{"compound": "KTlBeI4", "space_group": "P21/m", "method": "r²SCAN+rVV10", "volume [Å³ per atom]": 37.0}
{"compound": "La2Ru2Si", "space_group": "C2/c, no. 15", "method": "DFT-r2SCAN", "formation energy [eV per atom]": -0.54}
{"compound": "Sr2ZnNbO6", "space_group": "P21/c", "method": "DFT-r2SCAN", "formation energy [eV per atom]": -2.66}
{"compound": "Ti2NiRh2CuAl2", "space_group": "P-4m2, no. 115", "method": "DFT-r2SCAN", "field gradient Vzz (Al) [×10²¹ V/m²]": 0.18, "field gradient's asymmetry (Al)": 0.96, "quadrupole coupling size (Al) [MHz]": 0.636, "highest NQR line (Al) [MHz]": 0.169}
{"compound": "La2ScCrS6", "space_group": "P21/c, no. 14", "method": "DFT-r2SCAN", "bulk modulus [GPa]": 83}
{"compound": "Ca3In2", "space_group": "P42/mnm, no. 136", "method": "DFT-r2SCAN", "states at the Fermi level [per eV per atom]": 0.58}
{"compound": "ordered LaGa1.5Al2.5", "space_group": "Ibam, no. 72", "method": "DFT-r2SCAN", "absorption of a small sphere in water (400 to 700 nm) [μm²/μm³]": 11, "absorption of a small sphere in water (700 to 1350 nm) [μm²/μm³]": 4.1}
{"compound": "Ca2Ir2InAl3", "space_group": "Cm, no. 8", "method": "DFT-r2SCAN", "width of hyperbolic range [eV]": 0.00, "mean interband ε2 from 800 to 2500 nm": 27}
{"compound": "antiperovskite Mg3PN", "method": "DFT-r2SCAN", "nearest neighbours (Mg–N) [Å]": 2.08, "nearest neighbours (Mg–P) [Å]": 2.94}
{"compound": "ZrMo6S8", "space_group": "R-3, no. 148", "method": "DFT-r2SCAN", "field gradient Vzz (Zr) [×10²¹ V/m²]": -15.2, "field gradient's asymmetry (Zr)": 0.00, "quadrupole coupling size (Zr) [MHz]": 64.6, "highest NQR line (Zr) [MHz]": 19.4, "field gradient Vzz (Mo) [×10²¹ V/m²]": 4.39, "field gradient's asymmetry (Mo)": 0.38}
{"compound": "KCa2BiCl8", "space_group": "P2/m, no. 10", "method": "r²SCAN+rVV10", "formation energy [eV per atom]": -2.17}
{"compound": "manganese nickel nitride antiperovskite", "method": "DFT-r2SCAN", "nearest neighbours (Mn–N) [Å]": 1.94, "nearest neighbours (Mn–Ni) [Å]": 2.74}
{"compound": "NaLi2SbBr6", "space_group": "R3, no. 146", "method": "r²SCAN shifted to the HSE06 gap+SOC", "refractive index at long wavelengths": 2.09, "electronic permittivity": 4.35, "refractive index at 589 nm": 2.21, "birefringence at long wavelengths": 0.029, "birefringence at 589 nm": 0.037, "Abbe number": 11}
{"compound": "ThCu3Al2", "space_group": "Cmmm, no. 65", "method": "DFT-r2SCAN", "quadrupole coupling size (Al) [MHz]": 2.26, "highest NQR line (Al) [MHz]": 0.628}
{"compound": "KGe3AsP2", "space_group": "Pmc21", "method": "r²SCAN+SOC", "valence spin splitting [meV]": 2, "conduction spin splitting [meV]": 0.00}
{"compound": "Ba3SiO", "space_group": "Pnma", "method": "r²SCAN+rVV10", "elastic constant (C44) [GPa]": 22.8, "elastic constant (C55) [GPa]": 24.0, "elastic constant (C66) [GPa]": 25.5}